With HSE06, we obtain for Ba2AlTeO6 (R-3m, rhombohedral) a calculated least direct gap of 4.06 eV, a calculated band gap with spin-orbit coupling of 3.58 eV and a calculated least direct gap with spin-orbit coupling of 4.03 eV.